DFT results

According to DFT-PBEsol, tetragonal Yb4H4Br3Cl in I4mm (remark: doubtful) has a static dielectric constant of 10.2.
At the DFT-PBEsol level, monoclinic Zn2Be2TeS3 in Cm (remark: doubtful) shows a static dielectric constant of 9.5.
At the DFT-PBEsol level, cubic cadmium(II) sulfide in F-43m (remark: doubtful) shows a static dielectric constant of 10.2. Measurements on CdS (P63mc) find a static permittivity of 9.5 (298 K).
At the DFT-PBEsol level, monoclinic CdLi2SiTe2Se2 in C2 shows a static dielectric constant of 9.6.
According to DFT-PBEsol, tetragonal Ga2TeSe4 in I4/m has a static dielectric constant of 18.9.
According to DFT-PBEsol, trigonal Ag3RbSe2 in P-3m1 has a static dielectric constant of 8.1.
At the DFT-PBEsol level, tetragonal Ac2O2BrCl in P4mm shows a static dielectric constant of 13.8.
According to DFT-PBEsol, YScVAsO8 in I-4m2 has a static dielectric constant of 15.7.